Relaxed structures from a DFT study of the reaction CCHC* → CHC* + C* on Rh(111) precovered with 4.0 C per nm²

They can include metastable forms and reference structures, such as a clean host or a free molecule. Learned potentials proposed many of the starting structures, and made any amorphous part.

A slab (C4Rh64), relaxed in rev-vdW-DF2 with the first 32 atoms held:
68
Lattice="10.7803 0 0 -5.3901 9.336 0 0 0 22.5" pbc="T T F"
Rh 0 1.556 6
Rh 2.695 1.556 6
Rh 5.39 1.556 6
Rh 8.085 1.556 6
Rh -1.347 3.89 6
Rh 1.347 3.89 6
Rh 4.043 3.89 6
Rh 6.738 3.89 6
Rh -2.695 6.224 6
Rh 0 6.224 6
Rh 2.695 6.224 6
Rh 5.39 6.224 6
Rh -4.043 8.558 6
Rh -1.348 8.558 6
Rh 1.348 8.558 6
Rh 4.043 8.558 6
Rh 1.347 0.778 8.2
Rh 4.043 0.778 8.2
Rh 6.738 0.778 8.2
Rh 9.433 0.778 8.2
Rh 0 3.112 8.2
Rh 2.695 3.112 8.2
Rh 5.39 3.112 8.2
Rh 8.085 3.112 8.2
Rh -1.347 5.446 8.2
Rh 1.347 5.446 8.2
Rh 4.043 5.446 8.2
Rh 6.738 5.446 8.2
Rh -2.695 7.78 8.2
Rh 0 7.78 8.2
Rh 2.695 7.78 8.2
Rh 5.39 7.78 8.2
Rh 4.036 2.334 10.346
Rh -1.344 2.333 10.375
Rh 1.341 2.326 10.366
Rh 6.743 2.336 10.354
Rh -2.688 4.682 10.369
Rh -0.006 4.672 10.354
Rh 2.691 4.68 10.366
Rh 5.386 4.679 10.359
Rh -1.355 6.995 10.367
Rh 1.35 7.001 10.374
Rh 4.046 7.017 10.359
Rh 6.727 7.016 10.38
Rh -2.708 9.331 10.375
Rh -0.003 9.323 10.361
Rh 2.708 9.331 10.391
Rh 5.386 9.329 10.368
Rh 2.751 1.615 12.522
Rh 5.384 1.559 12.525
Rh 8.015 1.583 12.536
Rh 4.068 3.835 12.522
Rh 1.3 8.602 12.536
Rh -0.004 1.645 12.586
Rh -1.44 3.87 12.605
Rh 1.42 3.851 12.604
Rh 6.723 3.881 12.552
Rh 5.401 6.142 12.598
Rh 2.625 6.181 12.581
Rh -0.003 6.286 12.608
Rh -2.745 6.177 12.66
Rh -1.297 8.618 12.669
Rh 3.994 8.58 12.728
Rh -4.007 8.591 12.757
C -0.001 4.66 13.562
C 4 6.843 13.62
C -0.008 0.173 13.684
C -2.563 7.706 13.715
